Crystal, Space group, Case, Functional, Work function Φ [eV]
AlTaN₂, "P6₃/mmc, No. 194", (101̄2) surface plane, DFT (r2SCAN), 4.36
SmTc₂Si₂, "I4/mmm, No. 139", (116) surface plane, DFT (r2SCAN), 4.03
ZrIr, "Cmcm, No. 63", (151) surface plane, DFT (r2SCAN), 3.98
Y₅As₄Te, "Immm, No. 71", (010) surface plane, r2SCAN+rVV10, 3.41
Nb₂B, "I4/mcm, No. 140", (111) surface plane, DFT (r2SCAN), 3.72
cubic perovskite BaNbO₃, "Pm3̄m, No. 221", (110) surface plane, r2SCAN+rVV10, 3.06
TiVMoN₃, "P2₁/m, No. 11", (101) surface plane, DFT (r2SCAN), 3.50
Hf₂Ni, "I4/mcm, No. 140", "(211) surface plane, no spin", DFT (r2SCAN), 4.09